Computed values

[r2SCAN+rVV10] a single Cu adatom at an A step (with a square microfacet), with Sn in every second site of its edge, of Cu(111) (remark: this method missed its lab check on metal adatoms; the added element's arrangement is assumed; one such structure, met by chance): adsorption energy relative to the gas-phase atom after incorporation into or restructuring of the surface = -3.922 eV
[GGA-PBEsol] single ruthenium adatom on the (111) surface of rhodium with quarter-monolayer chlorine coverage (remark: the same calculation in r2SCAN+rVV10 missed its lab check on metal adatoms; functionals disagree on its spin; the added element's arrangement is assumed; one such structure, met by chance): adsorption energy relative to the gas-phase atom after incorporation into or restructuring of the surface = -5.756 eV
[r2SCAN+rVV10] stepped Mo(110) with a single Mo adatom and a close-packed step having Zn at every second edge position (remark: this method missed its lab check on metal adatoms; the slab's magnetism may be an artefact; the added element's arrangement is assumed; one such structure, met by chance): adsorption energy relative to the gas-phase atom after incorporation into or restructuring of the surface = -5.857 eV
[GGA-PBEsol] a single Ru adatom at an A step (with a square microfacet), with Mg in every third site of its edge, of Ru(0001) (remark: the same calculation in r2SCAN+rVV10 missed its lab check on metal adatoms; the added element's arrangement is assumed; one such structure, met by chance): adsorption energy relative to the gas-phase atom after incorporation into or restructuring of the surface = -7.851 eV